formula  symmetry  functional  electrons per atom (filled shells, Cs 5p)  band centre from the valence band top (filled shells, Cs 5p) [eV]  electrons per atom (filled shells, Pa 6d)  electrons per atom (filled shells, Pa 5f)  band centre from the valence band top (filled shells, Pa 5f) [eV]  electrons per atom (filled shells, U 6d)
cubic Cs₄PaU₃S₁₂  #229  r2SCAN+rVV10  6.0  -7.24  2.8  1.7  -1.59  2.7